Computed values

monoclinic Pt5Se4 (001) surface (#14) / RPBE / ΔE_O (RPBE) 2.26 eV / E_ads of OH (RPBE) 1.04 eV / E_ads(O) − E_ads(OH) (RPBE) 1.22 eV
orthorhombic ordered Cu3Sn0.5Ge0.5 (001) surface (#25) / RPBE / ΔE_O (RPBE) 1.00 eV / E_ads of CO (RPBE) -0.53 eV / E_ads(O) − E_ads(CO) (RPBE) 1.53 eV
rhombohedral Nb2Hf2C3 (0001) surface (#166), slab: large / RPBE / ΔE_O (RPBE) -1.997 eV
orthorhombic PtHfSi (210) surface (#62) / RPBE / ΔE_O (RPBE) -1.61 eV